{"formula": "Ga2InBAs4", "sg": "R3m", "case": "Hg substitutional on In, substituted fraction x = 1/4", "xc": "AM05", "remark": "doubtful: it includes the strain energy of another functional's geometry", "substitution energy [eV]": 0.08}
{"formula": "InCu2Mg", "sg": "P63/mmc", "case": "Ag substitutional on Cu, substituted fraction x = 1/12", "xc": "PBEsol", "substitution energy [eV]": -0.01}
{"formula": "SnMgO2", "sg": "Ama2", "case": "N substitutional on O (next to 1 Mg and 3 Sn), substituted fraction x = 1/16", "xc": "PBEsol", "substitution energy [eV]": 4.25}
{"formula": "ZnPd2Ti", "sg": "I4/mmm", "case": "vanadium substitutional on Ti, substituted fraction x = 1/8", "xc": "PBEsol", "substitution energy [eV]": 1.24}
{"formula": "ScSbSeTe2", "case": "As substitutional on Se in a sheet, substituted fraction x = 1/4", "xc": "r2SCAN", "substitution energy [eV]": 1.91}
{"formula": "CoIrZr2", "sg": "P4/mmm", "case": "Ti substitutional on Zr, substituted fraction x = 1/16", "xc": "PET-OMat-S (machine-learned potential)", "remark": "not the ground state", "substitution energy [eV]": 0.12}
{"formula": "AuCaSrSi3", "sg": "Fmmm", "case": "Sb substitutional on Si (site 1 of 2), substituted fraction x = 1/12", "xc": "PBEsol", "substitution energy [eV]": 0.51}
{"formula": "Al6Au3Sr2", "sg": "P31m", "case": "La substitutional on Sr, substituted fraction x = 1/6", "xc": "PBEsol", "substitution energy [eV]": -0.55}
{"formula": "Pt3Fe", "sg": "P4/mmm", "case": "Pd substitutional on Pt (site 1 of 2), substituted fraction x = 1/24", "xc": "PBEsol", "substitution energy [eV]": 0.13}
{"formula": "V6GeSb", "sg": "Pm-3", "case": "Si substituting for Ge, 1 in 4", "xc": "HSE06", "substitution energy [eV]": -0.39}
{"formula": "GaTi2N MAX phase", "case": "Mn substitutional on Ti, substituted fraction x = 1/16", "xc": "PET-OMat-S (machine-learned potential)", "substitution energy [eV]": 1.95}
{"formula": "SbSI", "sg": "C2/m", "case": "Se substitutional on I, substituted fraction x = 1/12", "xc": "OFR2", "remark": "doubtful: it includes the strain energy of another functional's geometry", "substitution energy [eV]": 1.40}
{"formula": "clausthalite (PbSe)", "case": "Mo substitutional on Pb, substituted fraction x = 1/16", "xc": "PET-OMat-S (machine-learned potential)", "substitution energy [eV]": 2.39}
{"formula": "In2CuAu9", "sg": "P4/mmm", "case": "Ga substitutional on Au (site 4 of 4), substituted fraction x = 1/18", "xc": "SOGGA11", "remark": "doubtful: it includes the strain energy of another functional's geometry", "substitution energy [eV]": -0.11}
{"formula": "TlKS3", "sg": "Cc", "case": "N substitutional on S (next to 2 S), substituted fraction x = 1/18", "xc": "PET-OMat-S (machine-learned potential)", "substitution energy [eV]": 1.87}
{"formula": "L12 TaRh3", "sg": "Pm-3m", "case": "Fe substituting for Ta, 1 in 8", "xc": "r2SCAN", "substitution energy [eV]": 2.29}
{"formula": "TlKTe2", "sg": "I4/mcm", "case": "Sn substitutional on Tl, substituted fraction x = 1/8", "xc": "r²SCAN+rVV10", "remark": "doubtful", "substitution energy [eV]": -0.30}
{"formula": "InNi2La", "sg": "P63/mmc", "case": "Sr substitutional on La, substituted fraction x = 1/8", "xc": "r2SCAN", "remark": "doubtful", "substitution energy [eV]": 0.75}
{"formula": "GaSc4YN6", "sg": "P2/m", "case": "C substitutional on N (site 4 of 4), substituted fraction x = 1/12", "xc": "AM05", "remark": "doubtful: it includes the strain energy of another functional's geometry", "substitution energy [eV]": 4.27}
{"formula": "hexagonal perovskite Ta4Ba5O15", "case": "Sc substitutional on Ba (site 1 of 3), substituted fraction x = 1/5", "xc": "PBEsol", "substitution energy [eV]": 2.01}
{"formula": "chalcopyrite MgSiAs2", "case": "Y substitutional on Mg, substituted fraction x = 1/16", "xc": "AM05", "remark": "doubtful: it includes the strain energy of another functional's geometry", "substitution energy [eV]": 0.37}
{"formula": "HfS3", "sg": "P21/m", "case": "La substitutional on Hf, substituted fraction x = 1/8", "xc": "r²SCAN+D3(BJ)", "substitution energy [eV]": 0.36}
{"formula": "InGa4Al3N8", "sg": "Pm", "case": "O substituting for N (site 3 of 8), 1 in 16", "xc": "r2SCAN", "substitution energy [eV]": -0.69}
{"formula": "In3Y10Te3", "sg": "P-62m", "case": "Se substitutional on Te, substituted fraction x = 1/6", "xc": "r²SCAN+rVV10", "substitution energy [eV]": -0.30}